monoclinic Ag2HgGeTe3S [Cm, no. 8]; r2SCAN+rVV10; total magnetic moment per atom: 0.00 Bohr magnetons per atom
NbAlB4 [P6/mmm]; PBEsol; total magnetic moment per atom: 0.00 Bohr magnetons per atom
tetragonal LiBe2GaO4 [I-42m, no. 121]; r2SCAN; total magnetic moment per atom: 0.00 Bohr magnetons per atom
hexagonal RuOsB2 [P-6m2, no. 187]; r2SCAN; total magnetic moment per atom: 0.00 Bohr magnetons per atom
tetragonal Tl2SeS [P4/mbm, no. 127]; r2SCAN+rVV10; total magnetic moment per atom: 0.00 Bohr magnetons per atom
rhombohedral Th4CSe3 [R-3m, no. 166]; r2SCAN; total magnetic moment per atom: 0.00 Bohr magnetons per atom
Zr2NbReC4 [P63/mmc]; r2SCAN; total magnetic moment per atom: 0.00 Bohr magnetons per atom
trigonal GaGeSe [P3m1, no. 156]; r2SCAN+D4; total magnetic moment per atom: 0.00 Bohr magnetons per atom